Simulation summary

Calculations on Sc on Si's site next to interstitial F in 4H-SiC (space group P63mc) (4H polytype, charge +1, spin 1/2, on the quasi-cubic site of Si, about Cs symmetry, nucleus: C with 3 Si at 1.86 to 1.88 Å and 1 Sc at 2.17 Å, with the most spin) with DFT-HSE06 yield a smallest-magnitude principal component of the carbon-13 HFC tensor of 8.92 MHz, a ¹³C hyperfine tensor eigenvalue with the second-largest absolute value of 9.18 MHz, a ¹³C hyperfine principal value Azz (largest in magnitude) of 177 MHz and a core spin-polarisation contribution to the ¹³C Fermi contact term of -64.7 MHz.